First-principles data

PuAc₂O₆ (Pnnm) by r²SCAN+U => electrons per atom (filled shells, Pu 5f) 4.7, band centre from the valence band top (filled shells, Pu 5f) -2.02 eV, electrons per atom (filled shells, O 2p) 4.6, band centre from the valence band top (filled shells, O 2p) -2.41 eV
C₁₃H₆HgN₄OS₂ (C2/c) by r²SCAN+rVV10 => electrons per atom (filled shells, N 2p) 3.5, band centre from the valence band top (filled shells, N 2p) -3.15 eV, electrons per atom (filled shells, H 1s) 0.7, band centre from the valence band top (filled shells, H 1s) -5.67 eV, electrons per atom (filled shells, S 3p) 4.3, band centre from the valence band top (filled shells, S 3p) -2.46 eV
LiYb2Cl5 (C2/c) by r2SCAN => electrons per atom (filled shells, Yb 5d) 0.9, band centre from the valence band top (filled shells, Yb 5d) -6.52 eV, electrons per atom (filled shells, Yb 4f) 14, band centre from the valence band top (filled shells, Yb 4f) -0.06 eV, electrons per atom (filled shells, Cl 3p) 5.5, band centre from the valence band top (filled shells, Cl 3p) -6.07 eV
AlZnRh₂Ca₂ (Ibam) by r2SCAN => electrons per atom (filled shells, Rh 4d) 8.9, band centre from the Fermi level (filled shells, Rh 4d) -2.20 eV, electrons per atom (filled shells, Zn 3d) 10, band centre from the Fermi level (filled shells, Zn 3d) -7.16 eV, electrons per atom (filled shells, Al 3p) 2.2, band centre from the Fermi level (filled shells, Al 3p) -3.57 eV